Computed values

Task: estimate the PET-OMat-S (machine-learned potential) result for Hf2W3CN4 (P3m1).
Answer: atomic volume 11 Å³/atom

Task: estimate the DFT-LDA result for TiAs2O6F2 (P-3) (remark: doubtful: it includes the strain energy of another functional's geometry).
Answer: formation energy -2.1 eV per atom